## triclinic potassium hexafluorocobaltate(III) (K3CoF6) (space group P-1, #2)
r2SCAN+U results
remark: the magnetic order is undecided
maximum local magnetic moment: 3.15 μ_B
saturation magnetic polarisation Js: 0.00 T
FM stabilisation energy against the most favourable competing order: 0.0 meV per magnetic atom

## hexagonal Fe6Si2P (space group P-62m, #189)
r2SCAN results
net spin moment: 1.34 μB per atom